Simulation summary

clean (110) facet of W, tetrakis(dimethylamido)molybdenum adsorbed on a full inhibitor layer of aniline (bound by aniline → C6H6N* + ½ H2; 2.0 per nm²), slab cell with a surface area of 1.48 nm² | r2SCAN+rVV10 | shortest distance from the molecule's H to the surface's W 3.06 Å | height of the precursor's Mo above the undisturbed layer's top heavy atom 3.6 Å | net Bader charge of the adsorbed molecule 0.12 e